Compound  Space group  Case  Theory  Remark  Unit cell dimension c [Å]
SnCuO2  P4mm, No. 99  Au(Cu), sublattice concentration 1/8  PBE+D3(BJ)  doubtful  4.083
MoSi2-type Au2Al  I4/mmm, No. 139  -  PBEsol  doubtful  8.834